DFT results

r2SCAN+rVV10 + transition-state theory with a kT/h prefactor run on regular Si-N bond near the interface of nitrided SiO2 on Si0.75Ge0.25(110) strained to Si, 0.2 Å into the amorphous SiO2 from interface 1, total charge 0, reaction: Si-N + H2 → Si-H + H-N (remark: one path at one site in one model; may include a change elsewhere in the stack; not checked against measurements) finished: log10 of the zero-point-corrected forward rate per second (at 125 °C) = 0.3, log10 of the zero-point-corrected forward rate per second (at 400 °C) = 5.7, log10 of the zero-point-corrected reverse rate per second (at 125 °C) = -8.7, log10 of the zero-point-corrected reverse rate per second (at 400 °C) = 0.3
HSE06 + transition-state theory with a kT/h prefactor run on a regular Ge-Ge bond near the interface of GeO2 on Ge(001) (model 2), 0.0 Å into the Ge from interface 1, total charge +1, reaction: Ge-H-Ge → Ge-Ge + H on a nearby anion (remark: one path at one site in one model; not checked against measurements) finished: log10 of the zero-point-corrected forward rate per second (at 125 °C) = -3.6, log10 of the zero-point-corrected forward rate per second (at 400 °C) = 3.4
HSE06 + transition-state theory with a kT/h prefactor run on oxygen vacancy (V_O) in the vicinity of the β-Ga2O3(-201)/amorphous SiO2 interface, 1.7 Å into the β-Ga2O3 from interface 1, total charge +2, reaction: H in the O vacancy + H on a nearby anion → the vacancy + H2 (remark: one path at one site in one model; the reactants have a lower arrangement; not checked against measurements) finished: log10 of the zero-point-corrected forward rate per second (at 125 °C) = 0.4, log10 of the zero-point-corrected forward rate per second (at 400 °C) = 5.8
r2SCAN+rVV10 + transition-state theory with a kT/h prefactor run on O vacancy near the o-HfO2(100)/a-SiO2 interface, 1.8 Å into the orthorhombic HfO2 from interface 1, total charge 0, reaction: the O vacancy + H2 → 2 H on its cations (remark: one path at one site in one model; an end point may not be fully relaxed; more than one step, with one saddle converged; not checked against measurements) finished: log10 of the zero-point-corrected forward rate per second (at 125 °C) = 8.4, log10 of the zero-point-corrected forward rate per second (at 400 °C) = 10.5
r2SCAN+rVV10 + transition-state theory with a kT/h prefactor run on Si-centred dangling bond with O₂Si back-bonds near the interface of SiO2 grown on Si(111), 1.4 Å into the amorphous SiO2 from interface 1, total charge 0, reaction: Si-H + H2O → Si-OH + H2 (remark: one path at one site in one model; not checked against measurements) finished: log10 of the zero-point-corrected forward rate per second (at 125 °C) = -5.1, log10 of the zero-point-corrected forward rate per second (at 400 °C) = 2.5, log10 of the zero-point-corrected reverse rate per second (at 125 °C) = -14.1, log10 of the zero-point-corrected reverse rate per second (at 400 °C) = -2.8
r2SCAN + transition-state theory with a kT/h prefactor run on an O vacancy near the interface of SiO2 on the polar faces of 4H-SiC (model 3), 0.6 Å into the amorphous SiO2 from interface 2, the C face, (000-1), of 4H-SiC against SiO2, total charge 0, reaction: Si-C + H2O → Si-OH + H-C (remark: one path at one site in one model; the bonds that change differ from those named; may include a change elsewhere in the stack; not checked against measurements) finished: log10 of the zero-point-corrected forward rate per second (at 125 °C) = -24.2, log10 of the zero-point-corrected forward rate per second (at 400 °C) = -8.8, log10 of the zero-point-corrected reverse rate per second (at 125 °C) = -26.5, log10 of the zero-point-corrected reverse rate per second (at 400 °C) = -10.2
HSE06 + transition-state theory with a kT/h prefactor run on regular O atom near the interface of Al2O3 on cation-terminated In0.5Ga0.5As(001), 1.2 Å into the amorphous Al2O3 from interface 1, the upper cation-terminated (001) face of In0.5Ga0.5As against Al2O3, total charge +1, reaction: H in a bond of the channel → H on the interface's O (remark: one path at one site in one model; the bonds that change differ from those named; not checked against measurements) finished: log10 of the zero-point-corrected forward rate per second (at 125 °C) = -1.6, log10 of the zero-point-corrected forward rate per second (at 400 °C) = 4.6, log10 of the zero-point-corrected reverse rate per second (at 125 °C) = -6.4, log10 of the zero-point-corrected reverse rate per second (at 400 °C) = 1.7
r2SCAN+rVV10 + transition-state theory with a kT/h prefactor run on Si DB backed by three Si atoms near the Si(001)/HfSiO4 interface, 0.6 Å into the Si from interface 1, the upper (001) face of Si against HfSiO4, total charge 0, reaction: Si-H + H′2 → Si-H′ + HH′ (remark: one path at one site in one model; the same calculation in HSE06 missed its lab check) finished: log10 of the zero-point-corrected forward rate per second (at 125 °C) = -7.4, log10 of the zero-point-corrected forward rate per second (at 400 °C) = 1.1, log10 of the zero-point-corrected reverse rate per second (at 125 °C) = -7.4, log10 of the zero-point-corrected reverse rate per second (at 400 °C) = 1.2
HISS + transition-state theory with a kT/h prefactor run on In dangling bond with two As and two O back-bonds close to the interface between Al2O3 and the In-terminated InAs(001) surface, 1.0 Å into the InAs from interface 1, the upper cation-terminated (001) face of InAs against Al2O3, total charge 0, reaction: In-H → bare In + H in a nearby bond (remark: one path at one site in one model; the bonds that change differ from those named; an end point may not be fully relaxed; more than one step, with one saddle converged; the path dips below its start; HSE06 and r2SCAN have different tops; not checked against measurements) finished: log10 of the zero-point-corrected forward rate per second (at 125 °C) = -3.8, log10 of the zero-point-corrected forward rate per second (at 400 °C) = 3.2
HISS + transition-state theory with a kT/h prefactor run on Si dangling bond (backed by one Ge, one O and one Si) near the interface of HfO2/SiO2 on Si0.75Ge0.25(001) strained to Si, 0.6 Å into the Si0.75Ge0.25 from interface 1, the upper (001) face of Si0.75Ge0.25 against SiO2, total charge -1, reaction: Si-H + H in a bond of the channel → bare Si + H2 (remark: one path at one site in one model; the bonds that change differ from those named; only one step of a longer route, starting from an intermediate; the same calculation in HSE06 missed its lab check) finished: log10 of the zero-point-corrected forward rate per second (at 125 °C) = -4.0, log10 of the zero-point-corrected forward rate per second (at 400 °C) = 3.1, log10 of the zero-point-corrected reverse rate per second (at 125 °C) = 2.2, log10 of the zero-point-corrected reverse rate per second (at 400 °C) = 6.8
HISS + transition-state theory with a kT/h prefactor run on C dangling bond back-bonded to three C atoms near the SiO2/diamond(111) interface, 0.7 Å into the diamond from interface 1, total charge 0, reaction: C• + HF → C-F + H (remark: one path at one site in one model; not checked against measurements) finished: log10 of the zero-point-corrected forward rate per second (at 125 °C) = -27.4, log10 of the zero-point-corrected forward rate per second (at 400 °C) = -10.7, log10 of the zero-point-corrected reverse rate per second (at 125 °C) = -3.2, log10 of the zero-point-corrected reverse rate per second (at 400 °C) = 3.6
HSE06+D3(BJ) + transition-state theory with a kT/h prefactor run on O DB with two Hf back bonds near the amorphous HfO2/monolayer MoS2 interface, 1.4 Å into the amorphous HfO2 from interface 2, total charge 0, reaction: O-H + H′2 → O-H′ + HH′ (remark: one path at one site in one model; not checked against measurements) finished: log10 of the zero-point-corrected forward rate per second (at 125 °C) = -2.8, log10 of the zero-point-corrected forward rate per second (at 400 °C) = 3.8, log10 of the zero-point-corrected reverse rate per second (at 125 °C) = -3.2, log10 of the zero-point-corrected reverse rate per second (at 400 °C) = 3.6
r2SCAN+rVV10 + transition-state theory with a kT/h prefactor run on O vacancy near the interface of amorphous Al2O3 on single-layer MoS2, 3.7 Å into the amorphous Al2O3 from interface 1, total charge +1, reaction: H in the O vacancy → the vacancy + H on a nearby anion (remark: one path at one site in one model; not checked against measurements) finished: log10 of the zero-point-corrected forward rate per second (at 125 °C) = -25.1, log10 of the zero-point-corrected forward rate per second (at 400 °C) = -9.4
HISS + transition-state theory with a kT/h prefactor run on a regular Al-O bond near the interface of amorphous Al2O3 on SnO(001), 1.5 Å into the amorphous Al2O3 from interface 1, total charge 0, reaction: Al-O + H2 → Al-H + H-O (remark: one path at one site in one model; not checked against measurements) finished: log10 of the zero-point-corrected forward rate per second (at 125 °C) = 7.0, log10 of the zero-point-corrected forward rate per second (at 400 °C) = 9.6, log10 of the zero-point-corrected reverse rate per second (at 125 °C) = 5.8, log10 of the zero-point-corrected reverse rate per second (at 400 °C) = 9.0
r2SCAN+rVV10 + transition-state theory with a kT/h prefactor run on a regular Si-O bond near the interface of SiO2 on the polar faces of GaN, 1.4 Å into the amorphous SiO2 from interface 2, the N face, (000-1), of GaN against SiO2, total charge 0, reaction: Si-O + H2 → Si-H + H-O (remark: one path at one site in one model; the bonds that change differ from those named; may include a change elsewhere in the stack; not checked against measurements) finished: log10 of the zero-point-corrected forward rate per second (at 125 °C) = -26.3, log10 of the zero-point-corrected forward rate per second (at 400 °C) = -10.0, log10 of the zero-point-corrected reverse rate per second (at 125 °C) = -1.4, log10 of the zero-point-corrected reverse rate per second (at 400 °C) = 4.7
r2SCAN + transition-state theory with a kT/h prefactor run on a regular Ga-O bond near the interface of Al2O3 on Al0.25Ga0.75N(0001), 0.1 Å into the amorphous Al2O3 from interface 1, the Ga face, (0001), of Al0.25Ga0.75N against Al2O3, total charge 0, reaction: Ga-O + H2 → Ga-H + H-O (remark: one path at one site in one model; not checked against measurements) finished: log10 of the zero-point-corrected forward rate per second (at 125 °C) = 0.0, log10 of the zero-point-corrected forward rate per second (at 400 °C) = 5.5, log10 of the zero-point-corrected reverse rate per second (at 125 °C) = 7.3, log10 of the zero-point-corrected reverse rate per second (at 400 °C) = 9.8
HISS + transition-state theory with a kT/h prefactor run on O vacancy near the SiO2/strained-Si0.5Ge0.5(001) interface, strain set by Si, 5.7 Å into the amorphous SiO2 from interface 1, total charge 0, reaction: Si-Si + H2 → Si-H + H-Si (remark: one path at one site in one model; the reactants have a lower arrangement; not checked against measurements) finished: log10 of the zero-point-corrected forward rate per second (at 125 °C) = -9.3, log10 of the zero-point-corrected forward rate per second (at 400 °C) = 0.0
HSE06 + transition-state theory with a kT/h prefactor run on N dangling bond (backed by three Ga) near the interface of Al2SiO5 on GaN(0001), 1.1 Å into the GaN from interface 2, the N face, (000-1), of GaN against Al2SiO5, total charge +1, reaction: among the atoms of N-H + H on an anion, a step that breaks N-H and O-H and forms N-H and O-H (remark: one path at one site in one model; a more direct path may be much lower; more than one step, with one saddle converged; the reactants have a lower arrangement; not checked against measurements) finished: log10 of the zero-point-corrected forward rate per second (at 125 °C) = -8.2, log10 of the zero-point-corrected forward rate per second (at 400 °C) = 0.6
HISS + transition-state theory with a kT/h prefactor run on regular O atom near the interface of amorphous SiO2 on rutile SnO2(101), 0.8 Å into the amorphous SiO2 from interface 1, total charge +1, reaction: O-H → H on another O, sought towards the channel's middle (remark: one path at one site in one model; a route with other bond changes is lower; not checked against measurements) finished: log10 of the zero-point-corrected forward rate per second (at 125 °C) = -8.4, log10 of the zero-point-corrected forward rate per second (at 400 °C) = 0.5, log10 of the zero-point-corrected reverse rate per second (at 125 °C) = 1.2, log10 of the zero-point-corrected reverse rate per second (at 400 °C) = 6.2